DFT results

layered hexagonal phase of GaN with a lanthanum cation fraction of 16.7%, constrained to stay flat, clamped to the wurtzite phase's (0001) plane at 0% biaxial strain, one quasi-random Ga40La8N48 cell / r2SCAN+rVV10 / effective coordination number of Ga 3.3 / mean bond length of Ga 1.895 Å / effective coordination number of La 4.0 / mean bond length of La 2.351 Å / effective coordination number of N 2.8 / mean bond length of N 1.898 Å